Computed values

r2SCAN+SOC predicts that N_i[0] in Ge3La3Sc2 (space group P6_3/mcm, #193) (32 atoms per supercell, pure elements as reference) has a formation energy E_f of -3.23 eV.
DFT-PBEsol predicts that V_O[0] (site 8 of 8) in ordered Mg0.125Zn0.875O (space group Cm, #8) (32 atoms per supercell, pure elements as reference) has a formation energy E_f of 3.89 eV.
PBEsol+D3 predicts that V_Ag[0] in Ag2S2Sr (space group I4_1/amd, #141) (30 atoms per supercell, pure elements as reference) (remark: doubtful: it includes the strain energy of another functional's geometry) has a formation energy E_f of 1.71 eV.
SCAN predicts that Sn_In[0] in InNiSn (space group F-43m, #216) (24 atoms per supercell, pure elements as reference) (remark: doubtful: it includes the strain energy of another functional's geometry) has a formation energy E_f of 0.10 eV.
hybrid DFT (HSE06) predicts that V_Ga[0] (site 1 of 3) in AgBa2Ga4Ge3 (space group P-4m2, #115) (30 atoms per supercell, pure elements as reference) (remark: doubtful: it includes the strain energy of another functional's geometry) has a formation energy E_f of 0.08 eV.
DFT-PBEsol gives V_Mo[0] (site 2 of 4) in C3Mo4 (space group R3m, #160) (supercell of 28 atoms, under molybdenum-rich conditions) a formation energy E_f of 2.48 eV.
rVV10 predicts that V_Se[0] (site 2 of 5) in Hf4Se10Sn (space group C2/m, #12) (30 atoms per supercell, pure elements as reference) has a formation energy E_f of 1.94 eV.
DFT (r2SCAN) gives a neutral Pb vacancy (site 1 of 6) in Pb6Cd2SeTe7 (space group Pm) (32-atom cell, from the pure elements) a formation energy E_f of 1.97 eV.
PET-OMAD-S (machine-learned potential) predicts that Si_Te[0] (site 1 of 2) in SbSiTe2Y4 (space group P2/m, #10) (32 atoms per supercell, pure elements as reference) has a formation energy E_f of 1.58 eV.
MACE-MPA-0 (machine-learned potential) predicts that a neutral Ir vacancy in Sc2IrNi3 (space group R-3m) (24-atom cell, from the pure elements) has a formation energy E_f of 2.95 eV.
hybrid DFT (HSE06) predicts that a neutral Cd vacancy in MgCd6ZnSe8 (space group I-4m2) (32-atom cell, from the pure elements) (remark: doubtful: it includes the strain energy of another functional's geometry) has a formation energy E_f of 4.35 eV.
PET-OMat-S (machine-learned potential) gives a neutral Ti-on-In antisite in Ti2WIn (space group P4/mmm) (32-atom cell, from the pure elements) a formation energy E_f of 0.90 eV.